amorphous HfO2 surface bearing 6.7 OH groups per nm², 1,2,4-triazole adsorbed, supercell area 1.19 nm², p_gas = 10 Pa by transition-state theory on rev-vdW-DF2//r²SCAN+rVV10 (remark: not checked against measurements; one patch of a glass that a learned potential made) => log₁₀ of the equilibrium fractional surface coverage of the undissociated molecule at 250 °C, reactions excluded -1.4
amorphous SiO2 surface bearing 4.1 OH groups per nm², MoO2Cl2 adsorbed on a full inhibitor layer of (3-aminopropyl)triethoxysilane (bound by APTES + H* → SiC7H18NO2* + C2H6O; 1.4 per nm²), 1.45 nm² supercell by r²SCAN+rVV10 (remark: not checked against measurements; one patch of a glass that a learned potential made; the slab has a lower form) => adsorption energy of the intact molecule, negative when bound -1.00 eV